Simulation summary

## BaAuPb3 [I4mm]
r2SCAN results
formation energy per atom: -0.48 eV atom⁻¹

## CuPN2 [I-42d]
r2SCAN+rVV10 results
formation energy per atom: -0.33 eV atom⁻¹

## PdAu7 [Fm-3m]
optB86b-vdW results
formation energy per atom: -0.04 eV atom⁻¹

## TaIr2Cu [P4/mmm]
HSE06 results
remark: doubtful: it includes the strain energy of another functional's geometry
formation energy per atom: -0.51 eV atom⁻¹

## Al2Zn3 [I4/mmm, #139]
r2SCAN results
formation energy per atom: 0.04 eV atom⁻¹

## Rb2S4ScY [P-3m1, #164]
r2SCAN results
formation energy per atom: -2.10 eV atom⁻¹

## AgAl2Cu3Ni [Cm, #8]
BEEF-vdW results
remark: doubtful: it relaxed to a cell whose proportions differ from the given one's by over 8%
formation energy per atom: -0.18 eV atom⁻¹

## BCRb [P63/mmc, #194]
PET-MAD-S 1.6 (machine-learned potential) results
formation energy per atom: 0.31 eV atom⁻¹

## YNiAl5 [P4/mmm]
r2SCAN+rVV10 results
formation energy per atom: -0.48 eV atom⁻¹

## Ba2Ga [I4/mcm]
OFR2 results
remark: doubtful: it includes the strain energy of another functional's geometry
formation energy per atom: -0.24 eV atom⁻¹

## CoCs2Ni2S4 [Fmmm, #69]
HSE06 results
formation energy per atom: -0.96 eV atom⁻¹

## AgCuHgS4Sn [I-4, #82]
r2SCAN+D3(BJ) results
formation energy per atom: -0.40 eV atom⁻¹

## CuHfPt2 [I4/mmm, #139]
r2SCAN results
formation energy per atom: -0.92 eV atom⁻¹

## Al3NiTa2 [R-3m, #166]
r2SCAN results
formation energy per atom: -0.52 eV atom⁻¹

## AuGaO2 [P63/mmc, #194]
optB88-vdW results
formation energy per atom: -1.37 eV atom⁻¹

## GeO8TiZr2 [Cmm2, #35]
r2SCAN results
formation energy per atom: -3.07 eV atom⁻¹

## O6RuSr2Ti [Fm-3m, #225]
TM results
formation energy per atom: -2.63 eV atom⁻¹

## CN2Nb2V [Amm2, #38]
optB88-vdW results
remark: doubtful: it includes the strain energy of another functional's geometry
formation energy per atom: -0.93 eV atom⁻¹

## cubic perovskite BaCrO3 [Pm-3m]
r2SCAN results
remark: not the ground state
formation energy per atom: -2.57 eV atom⁻¹

## AgO4Ru [I-4, #82]
r2SCAN results
remark: doubtful: it relaxed to a cell whose proportions differ from the given one's by over 8%
formation energy per atom: -0.58 eV atom⁻¹

## BePbS4Zn2 [I-42m, #121]
SCAN results
remark: doubtful: it includes the strain energy of another functional's geometry
formation energy per atom: -0.82 eV atom⁻¹

## Ba2GeMg4Si3Sr2 [I4mm, #107]
PBEsol results
formation energy per atom: -0.46 eV atom⁻¹

## RbSnAs [P3m1]
PBEsol results
formation energy per atom: -0.37 eV atom⁻¹

## Cu2S2SiTe2Zn [Fmm2, #42]
PBEsol results
formation energy per atom: -0.30 eV atom⁻¹